Crystal; Space group; System; Theory; Remark; Result
MnP2Se6Sn; -; sheet; DFT (PBE); -; net magnetic moment 0.50 μB per atom
trigonal Al3InN6Sc2; P3m1; -; DFT (LDA); doubtful: it includes the strain energy of another functional's geometry; energy of mixing from InAlN2 and ScAlN2 in the P3m1 structure 16.05 meV/atom